{"formula": "4H-SiC", "case": "silicon–hydrogen defect pair (Si_C–H_i), 4H polytype, charge 0, spin 1/2, on the hexagonal site of C, about Cs symmetry, nucleus: Si with 3 C at 1.87 Å and 1 Si at 2.15 Å, 2.5 Å from the atom with the most spin, mean of 2 alike", "xc": "PBEsol on HSE06 geometries", "remark": "this charge is never the stable one; the isotropic part lacks core polarization", "Si-29 contact hyperfine constant [MHz]": -27.1, "silicon-29 dipolar hyperfine coupling constant (A∥ − A_iso)/2 [MHz]": -2.59}
{"formula": "diamond cubic Si", "sg": "Fd-3m, No. 227", "case": "sulfur–vacancy defect pair (S_Si–V_Si), charge -1, spin 1/2, about Cs symmetry, nucleus: Si with 4 Si at 2.36 to 2.40 Å, 4.14 Å from the atom with the most spin, mean of 2 alike", "xc": "r2SCAN on HSE06 geometries", "remark": "sensitive to the k-mesh; rough, as it's sensitive to the k-mesh; the isotropic part lacks core polarization", "Si-29 contact hyperfine constant [MHz]": -31.9, "silicon-29 dipolar hyperfine coupling constant (A∥ − A_iso)/2 [MHz]": -3.82}
{"formula": "alpha-quartz SiO2", "case": "boron–boron defect pair (B_Si–B_Si), charge -1, spin 1/2, about C1 symmetry, nucleus: Si with 4 O at 1.59 to 1.63 Å, 3.42 Å from the atom with the most spin", "xc": "DD-PBE0 on HSE06 geometries", "remark": "the isotropic part lacks core polarization", "Si-29 contact hyperfine constant [MHz]": 2.25, "silicon-29 dipolar hyperfine coupling constant (A∥ − A_iso)/2 [MHz]": -0.35}
{"formula": "beta-Si3N4", "case": "zinc-for-silicon substitution, charge 0, spin 1, about Cs symmetry, nucleus: Si with 4 N at 1.72 to 1.73 Å, 4.1 Å from the atom with the most spin, mean of 2 alike", "xc": "DD-PBE0 on HSE06 geometries", "remark": "the isotropic part lacks core polarization", "Si-29 contact hyperfine constant [MHz]": 13.6, "silicon-29 dipolar hyperfine coupling constant (A∥ − A_iso)/2 [MHz]": 0.18}